First-principles data

Ce-substituted polar orthorhombic ZrO2 (6.25% of cation sites) with plane-by-plane dopant filling of adjacent cation planes normal to the Pca2_1 c axis, mechanically free Zr30Ce2O64 cell, single-domain switching, spacer layers turning polar and polar layers nonpolar by HSE06 on r²SCAN+rVV10 geometries (remark: not checked against measurements) -> ferroelectric switching barrier 29.4 meV per formula unit
non-crystalline HfO2 with 6.7 surface OH groups per square nanometer, reaction [C6H13S]* + HfCl4 → Cl* + [C6H13S]HfCl3 at a full inhibitor layer of hexanethiol (bound by HexSH + OH* → C6H13S* + H2O; 4.2 per nm²), 10 Pa gas pressure, 1.19 nm² cell by transition-state theory on r²SCAN+rVV10 (remark: not checked against measurements; from a constrained structure, not a true saddle; in the adsorbed product the ligand only bridges to the surface; one patch of a glass that a learned potential made; other bonds change too; the separated products may be too high; the top may be a constrained point on the way into the layer; with estimated vibrations) -> log10 of the net rate per site in s⁻¹ at 150 °C, ignoring competing reactions -4.3, log10 of the net rate per site in s⁻¹ at 250 °C, ignoring competing reactions -3.7, log10 of the net rate per site in s⁻¹ at 350 °C, ignoring competing reactions -3.3
short-circuited NiSi2(111)/Al0.67Sc0.33N(0001)/NiSi2(111) capacitor with a wurtzite film and Si-terminated electrodes, 8 cation planes thick, ordered alloy with zigzag chains of the rarer cation, fluorite-type NiSi2 strained to fit the film, abrupt single-domain model, polarized from bottom to top, with one N moved from the film's outermost layer into the electrode at the bottom interface, one per 83 Å², neutral cell by r²SCAN+rVV10 (remark: not checked against measurements; an electrode reconstructed; the defect is spread over several sites) -> d(vacancy–nearest Si) after relaxation 2.27 Å, d(vacancy–nearest Sc) after relaxation 1.94 Å, d(vacancy–nearest N) after relaxation 2.77 Å, d(vacancy–nearest Al) after relaxation 1.58 Å, distance from the moved N to the nearest Si (after relaxation) 1.79 Å, distance from the moved N to the nearest Ni (after relaxation) 1.97 Å
tin substituted for silicon at the Σ11 (113)[1-10] symmetrical tilt grain boundary in fluorite-structured CoSi2, most favorable segregation site, 1 solute per 0.94 nm² by r2SCAN meta-GGA -> distance from the Sn solute to the nearest Co atom 2.50 Å, distance from the Sn solute to the nearest Si atom 2.70 Å, Voronoi cell volume of the Sn solute 16.6 Å³